When acetylacetone (enol) adsorbed on Si(100)-(2×1), with one NH2 and one H on each dimer, and every NH2 on the same side of the row (molecularly adsorbed at 0.85 per nm²) is calculated with ωB97M-V//r2SCAN+rVV10 (remark: not checked against measurements; at best metastable, as a reacted form is lower in r2SCAN+rVV10), the adsorption energy (negative if bound) is -0.58 eV.
We ran rev-vdW-DF2//r2SCAN+rVV10 on acetylacetone (enol) adsorbed on α-cristobalite SiO2(101) with 4.9 F per nm² (molecularly adsorbed at 0.61 per nm²) (remark: not checked against measurements) and found that its adsorption energy (negative if bound) is -0.47 eV.
We ran r2SCAN+rVV10//rev-vdW-DF2 on MoF6 adsorbed on Mo(321) with an H precoverage of 10.8 nm⁻² (1.11 nm² surface supercell) (remark: the same calculation in rev-vdW-DF2 missed its lab check on clean surfaces; an adsorbed state may be short-lived; a ligand has nearly left the adsorbed molecule) and found that its adsorption energy (negative if bound) is -3.16 eV.
We ran ωB97M-V//r2SCAN+rVV10 on AlCl3 adsorbed on the amorphous Al2O3 surface carrying 7.2 OH per square nanometre (molecularly adsorbed at 0.90 per nm²) (remark: not checked against measurements; one small patch, and a learned potential made the glass; counts from the monomer, though the vapour can be largely dimers; the surface is metastable, as it has a lower form; a bond of the surface opens) and found that its adsorption energy (negative if bound) is -2.80 eV.
We ran rev-vdW-DF2//r2SCAN+rVV10 on TaCl5/hydroxylated anatase TiO2(001), terminal OH density 4.7 nm⁻² (molecularly adsorbed at 0.78 per nm²) (remark: not checked against measurements; the real surface's reconstruction is left out) and found that its adsorption energy (negative if bound) is -1.28 eV.
We ran RPBE//rev-vdW-DF2 on O2* on CH2CHCHCH2-precovered Ru(0001), 2.0 CH2CHCHCH2 nm⁻² (1.02 nm² surface supercell) (remark: the same calculation in rev-vdW-DF2 missed its lab check on clean surfaces; an adsorbed state may be short-lived) and found that its adsorption energy (negative if bound) is -1.46 eV.
We ran RPBE on H2O on an otherwise clean Al(111) surface (molecularly adsorbed at 0.91 per nm²) (remark: the same calculation in r2SCAN+rVV10 missed its lab check) and found that its adsorption energy (negative if bound) is -0.10 eV.
We ran HSE06-D3//r2SCAN+rVV10 on Zr(NMe2)4 adsorbed on bare monoclinic HfO2(-111) (molecularly adsorbed at 0.76 per nm²) (remark: not checked against measurements) and found that its adsorption energy (negative if bound) is -4.03 eV.
When C6H6 adsorbed on Ir(211) is calculated with rev-vdW-DF2 (remark: this method missed its lab check), the adsorption energy (negative if bound) is -2.67 eV and the formation energy (against CH4(g) and H2(g)) is 3.69 eV.
When tBuOH adsorbed on β-Si3N4(0001) with 6.0 NH2 and 6.0 NH per nm² (molecularly adsorbed at 0.67 per nm²) is calculated with HSE06-D3//r2SCAN+rVV10 (remark: not checked against measurements), the adsorption energy (negative if bound) is -0.58 eV.
When Al(N(CH3)2)2(MeCp) adsorbed on Al/Sc-terminated Al3Sc(111) is calculated with RPBE//rev-vdW-DF2 (remark: the same calculation in rev-vdW-DF2 missed its lab check), the adsorption energy (negative if bound) is -0.10 eV and the formation energy (against Al(s), CH4(g), NH3(g) and H2(g)) is 11.54 eV.
When WF6 on θ-TaN(0001), clean Ta-terminated slab (molecularly adsorbed at 1.12 per nm²) is calculated with rev-vdW-DF2 (remark: the same calculation in r2SCAN+rVV10 missed its lab check; the surface is metastable, as it has a lower form; at best metastable, as a reacted form is lower in r2SCAN+rVV10), the adsorption energy (negative if bound) is -2.49 eV.